crystal & system & theory & remark & result \\
\hline
*(CH$_3$)$_3$CNH$_2$ → *CH$_3$C(CH$_2$)(CH$_3$)NH$_2$ + *H on Mo(110) predosed with chlorine to 8.0 atoms nm⁻² & slab area 1.12 × 10⁻¹⁴ cm² per cell & harmonic transition-state theory on r²SCAN+rVV10//rev-vdW-DF2 & the same calculation in rev-vdW-DF2 missed its lab check on clean surfaces' barriers; the layer rearranges into a higher form than its reference, and a lower one may exist; the barrier may be too high, as the path starts above the reactants' lowest state; may be too fast, as any rise to the separated fragments isn't counted & log10 of the forward rate constant in s⁻¹ (200 °C) -0.6; log10 of the forward rate constant in s⁻¹ (300 °C) 1.5; log10 of the forward rate constant in s⁻¹ (400 °C) 3.1 \\
the reaction HCHO* → CH2* + O* on Rh(111) precovered with 1.3 hfac per nm² & 1.57 nm² cell, hfac: hexafluoroacetylacetonate & harmonic transition-state theory on RPBE//rev-vdW-DF2 & - & log10 of the forward rate constant in s⁻¹ (200 °C) 2.1; log10 of the forward rate constant in s⁻¹ (300 °C) 4.0; log10 of the forward rate constant in s⁻¹ (400 °C) 5.4; log10 of the backward rate constant in s⁻¹ (300 °C, per site at unit coverages) 2.2 \\
CH$_3$CH$_2$OH* → CH$_3$CH$_2$O* + H* on Cp-precovered Ir(111) (1.9 Cp/nm²) & slab area 1.61 × 10⁻¹⁴ cm² per cell & harmonic transition-state theory on r²SCAN+rVV10//rev-vdW-DF2 & the same calculation in rev-vdW-DF2 missed its lab check on clean surfaces' barriers; the layer has a lower arrangement that the search missed & log10 of the forward rate constant in s⁻¹ (200 °C) 6.6; log10 of the forward rate constant in s⁻¹ (300 °C) 7.6; log10 of the forward rate constant in s⁻¹ (400 °C) 8.3; log10 of the backward rate constant in s⁻¹ (300 °C, per site at unit coverages) 6.8 \\
CH$_3$CH$_2$I* → CH$_3$CHI* + H* on Ru(0001) precovered with 0.6 cymene nm⁻² & 1.59 nm² cell, cymene: p-cymene & harmonic transition-state theory on optB88-vdW//rev-vdW-DF2 & the same calculation in rev-vdW-DF2 missed its lab check on clean surfaces' barriers; only an estimate, as no saddle converged; further bonds break past the saddle & log10 of the forward rate constant in s⁻¹ (200 °C) -1.5; log10 of the forward rate constant in s⁻¹ (300 °C) 1.1; log10 of the forward rate constant in s⁻¹ (400 °C) 2.9 \\